Computed values

Crystal; System; Method; Remark; Result
amorphous Ga-Zn oxide (Ga:Zn = 2:1); "Ga atom (neighbours O at 1.81, 1.88, 1.88 and 1.89 Å; nearest metal Ga at 2.88 Å; 2.05 Å from the defect) at an O vacancy (charge +1; the missing O was bonded to 2 Ga and 2 Zn; nearest metals Zn at 1.8 Å, Zn at 1.8 Å, Ga at 2.1 Å, Ga at 2.4 Å and Ga at 3.5 Å)"; DFT-r2SCAN; "a learned potential made the glass; this form is never the stable one in HSE06"; "integrated s spin density within the atom's PAW sphere 0.003 electrons; spin-up minus spin-down p occupancy of the atom's PAW sphere 0.001 electrons; spin-up minus spin-down d occupation in the atom's PAW sphere 0.005 electrons"
a-Ga-Zn-O (cation ratio Ga:Zn = 1:2); "Ga atom (neighbours O at 1.85, 1.90 and 1.92 Å; nearest metal Zn at 2.87 Å; 1.64 Å from the defect) with the most spin in its sphere at an O vacancy (charge +1; the missing O was bonded to 1 Ga and 2 Zn; nearest metals Ga at 1.6 Å, Zn at 1.9 Å, Zn at 2.1 Å, Ga at 2.9 Å and Zn at 3.4 Å)"; DFT-r2SCAN; "a learned potential made the glass; this form is never the stable one in HSE06"; "integrated s spin density within the atom's PAW sphere 0.127 electrons; spin-up minus spin-down p occupancy of the atom's PAW sphere 0.120 electrons; spin-up minus spin-down d occupation in the atom's PAW sphere 0.004 electrons"
InGaZnO4 (amorphous, quench rate = 3 K/ps); "O atom (neighbours In at 2.18 Å (which has 5 O), In at 2.23 Å (4 O), In at 2.23 Å (5 O), In at 2.25 Å (6 O); 2.77 Å from the defect) at an O vacancy holding one H (charge 0; as H on metal; the missing O was bonded to 2 In and 1 Zn; nearest metals In at 1.9 Å, In at 2.1 Å, Zn at 2.1 Å, Ga at 3.3 Å and Zn at 3.4 Å)"; HSE06 on r2SCAN geometries; "a learned potential made the glass; it may ionize in a larger cell; this form is never the stable one in HSE06"; "integrated s spin density within the atom's PAW sphere 0.017 electrons; spin-up minus spin-down p occupancy of the atom's PAW sphere 0.069 electrons"
a-Ga-Zn-O (cation ratio Ga:Zn = 1:5); "Zn atom (neighbours O at 1.95, 2.01, 2.03 and 2.15 Å; nearest metal Zn at 2.73 Å; 5.11 Å from the defect) at an O vacancy holding one H (charge 0; as H on metal; the missing O was bonded to 2 Ga and 1 Zn; nearest metals Ga at 1.7 Å, Zn at 2.0 Å, Ga at 2.9 Å, Zn at 3.0 Å and Zn at 3.3 Å)"; DFT-r2SCAN; "a learned potential made the glass; it may ionize in a larger cell; this form is never the stable one in HSE06"; "integrated s spin density within the atom's PAW sphere 0.004 electrons; spin-up minus spin-down p occupancy of the atom's PAW sphere 0.002 electrons; spin-up minus spin-down d occupation in the atom's PAW sphere 0.000 electrons"
non-crystalline In–Ga–Zn oxide with [In]:[Ga]:[Zn] = 1:1:2; "O atom (neighbours Zn at 1.90 Å (which has 2 O), Ga at 1.97 Å (5 O), Zn at 2.07 Å (3 O), Zn at 2.16 Å (5 O); 2.45 Å from the defect) at an O vacancy with one H 3.4 Å away (charge 0; as H on metal; the missing O was bonded to 1 Ga and 3 Zn; the metals nearest to the vacant site are Zn at 1.8 Å, Ga at 1.8 Å, Zn at 2.9 Å, Zn at 3.4 Å and Zn at 3.4 Å)"; DFT-r2SCAN; "a learned potential made the glass; this form is never the stable one in HSE06"; "integrated s spin density within the atom's PAW sphere 0.004 electrons; spin-up minus spin-down p occupancy of the atom's PAW sphere 0.047 electrons"
amorphous In-Ga oxide (In:Ga = 1:1); "In atom (neighbours O at 2.05, 2.06 and 2.08 Å; nearest metal In at 3.19 Å; 1.56 Å from the defect) with the most spin in its sphere at an O vacancy with one H 3.4 Å away (charge 0; as H on metal; the missing O was bonded to 3 In and 1 Ga; the metals nearest to the vacant site are In at 1.6 Å, Ga at 2.2 Å, In at 2.3 Å, In at 3.3 Å and Ga at 3.6 Å)"; LAK on r2SCAN geometries; "a learned potential made the glass; this form is never the stable one in HSE06"; "integrated s spin density within the atom's PAW sphere 0.114 electrons; spin-up minus spin-down p occupancy of the atom's PAW sphere 0.101 electrons; spin-up minus spin-down d occupation in the atom's PAW sphere 0.003 electrons"
amorphous In-Ga-Zn oxide (In:Ga:Zn = 1:2:1); "Ga atom (neighbours O at 1.97, 1.97, 2.00 and 2.16 Å; nearest metal Zn at 2.93 Å; 1.99 Å from the defect) with the most spin in its sphere at an O vacancy holding one H (charge 0; as H on metal; the missing O was bonded to 1 In, 1 Ga and 1 Zn; nearest metals Zn at 1.7 Å, Ga at 2.0 Å, In at 2.6 Å, Ga at 3.1 Å and Ga at 3.3 Å)"; DFT-r2SCAN; "a learned potential made the glass; it may ionize in a larger cell; this form is never the stable one in HSE06"; "integrated s spin density within the atom's PAW sphere 0.158 electrons; spin-up minus spin-down p occupancy of the atom's PAW sphere 0.099 electrons; spin-up minus spin-down d occupation in the atom's PAW sphere 0.002 electrons"
non-crystalline In–Ga–Zn oxide with [In]:[Ga]:[Zn] = 4:2:3; "O atom (neighbours Ga at 1.82 Å (which has 2 O), Zn at 1.97 Å (4 O), In at 2.10 Å (5 O); 2.95 Å from the defect) at an O vacancy holding one H (charge 0; as H on metal; the missing O was bonded to 1 In, 1 Ga and 1 Zn; nearest metals Ga at 2.1 Å, Zn at 2.2 Å, In at 2.5 Å, Zn at 3.0 Å and Zn at 3.5 Å)"; LAK on r2SCAN geometries; "a learned potential made the glass; it may ionize in a larger cell; this form is never the stable one in HSE06"; "integrated s spin density within the atom's PAW sphere 0.007 electrons; spin-up minus spin-down p occupancy of the atom's PAW sphere 0.074 electrons"
a-In-Zn-O (cation ratio In:Zn = 1:3); "Zn atom (neighbours O at 1.93, 1.94 and 2.00 Å; H at 1.61 Å; nearest metal Zn at 2.51 Å; 1.61 Å from the defect) at an O vacancy holding one H (charge 0; as H on metal; the missing O was bonded to 1 In and 3 Zn; nearest metals Zn at 1.6 Å, In at 2.1 Å, Zn at 2.1 Å, Zn at 2.1 Å and Zn at 3.1 Å)"; HSE06 on r2SCAN geometries; "a learned potential made the glass; it may ionize in a larger cell; this form is never the stable one in HSE06"; "integrated s spin density within the atom's PAW sphere 0.004 electrons; spin-up minus spin-down p occupancy of the atom's PAW sphere 0.007 electrons; spin-up minus spin-down d occupation in the atom's PAW sphere 0.009 electrons"
a-In-Ga-O (cation ratio In:Ga = 1:2); "H atom (neighbours Ga at 1.58 Å (which has 3 O); nearest O at 2.69 and 2.90 Å) at an O vacancy holding one H (charge 0; as H on metal; the missing O was bonded to 1 In and 2 Ga; nearest metals Ga at 1.7 Å, In at 2.1 Å, Ga at 2.4 Å, In at 3.0 Å and Ga at 3.6 Å)"; DFT-r2SCAN; "a learned potential made the glass; it may ionize in a larger cell; this form is never the stable one in HSE06"; integrated s spin density within the atom's PAW sphere 0.018 electrons
non-crystalline In–Ga–Zn oxide with [In]:[Ga]:[Zn] = 5:1:6; "H atom (neighbours Zn at 1.86 Å (which has 3 O), In at 2.02 Å (5 O), In at 2.02 Å (2 O); nearest O at 2.70 and 2.71 Å) at an O vacancy holding one H (charge 0; as H on metal; the missing O was bonded to 2 In and 2 Zn; nearest metals In at 1.6 Å, In at 2.1 Å, Zn at 2.3 Å, Zn at 3.1 Å and Zn at 3.5 Å)"; HSE06 on r2SCAN geometries; "a learned potential made the glass; it may ionize in a larger cell; this form is never the stable one in HSE06"; integrated s spin density within the atom's PAW sphere 0.032 electrons
a-In-Ga-O (cation ratio In:Ga = 1:5); "H atom (neighbours Ga at 1.66 Å (which has 4 O), Ga at 1.99 Å (4 O); nearest O at 2.37 and 2.43 Å) at an O vacancy holding one H (charge 0; as H on metal; the missing O was bonded to 4 Ga; nearest metals Ga at 1.9 Å, Ga at 2.1 Å, Ga at 2.5 Å, Ga at 2.5 Å and Ga at 2.6 Å)"; LAK on r2SCAN geometries; "a learned potential made the glass; it may ionize in a larger cell; this form is never the stable one in HSE06"; integrated s spin density within the atom's PAW sphere 0.023 electrons
a-Ga-Zn-O (cation ratio Ga:Zn = 5:1); "Zn atom (neighbours O at 1.90, 1.91 and 1.94 Å; nearest metal Ga at 3.04 Å; 4.52 Å from the defect) at an O vacancy with one H 2.9 Å away (charge 0; as H on metal; the missing O was bonded to 3 Ga; the metals nearest to the vacant site are Ga at 1.7 Å, Ga at 1.8 Å, Ga at 2.2 Å, Ga at 3.4 Å and Ga at 3.4 Å)"; DFT-r2SCAN; "a learned potential made the glass; this form is never the stable one in HSE06"; "integrated s spin density within the atom's PAW sphere 0.003 electrons; spin-up minus spin-down p occupancy of the atom's PAW sphere 0.003 electrons; spin-up minus spin-down d occupation in the atom's PAW sphere 0.003 electrons"
non-crystalline In–Ga–Zn oxide with [In]:[Ga]:[Zn] = 1:4:1; "O atom (neighbours Ga at 1.84 Å (which has 4 O), Ga at 1.84 Å (3 O), Ga at 1.95 Å (6 O); 2.94 Å from the defect) at an O vacancy with one H 3.7 Å away (charge 0; as H on metal; the missing O was bonded to 3 Ga; the metals nearest to the vacant site are Ga at 1.5 Å, Zn at 2.1 Å, Ga at 2.6 Å, Ga at 3.1 Å and In at 4.0 Å)"; DFT-r2SCAN; "a learned potential made the glass; this form is never the stable one in HSE06"; "integrated s spin density within the atom's PAW sphere 0.005 electrons; spin-up minus spin-down p occupancy of the atom's PAW sphere 0.072 electrons"
non-crystalline In–Ga–Zn oxide with [In]:[Ga]:[Zn] = 3:1:1; "Zn atom (neighbours O at 1.93, 2.06, 2.07 and 2.08 Å; nearest metal In at 3.06 Å; 3.12 Å from the defect) at an O vacancy holding one H (charge 0; as H on metal; the missing O was bonded to 2 In and 2 Zn; nearest metals Zn at 1.9 Å, In at 2.3 Å, In at 2.3 Å, Zn at 2.5 Å and Zn at 3.1 Å)"; LAK on r2SCAN geometries; "a learned potential made the glass; it may ionize in a larger cell; this form is never the stable one in HSE06"; "integrated s spin density within the atom's PAW sphere 0.017 electrons; spin-up minus spin-down p occupancy of the atom's PAW sphere 0.012 electrons; spin-up minus spin-down d occupation in the atom's PAW sphere 0.008 electrons"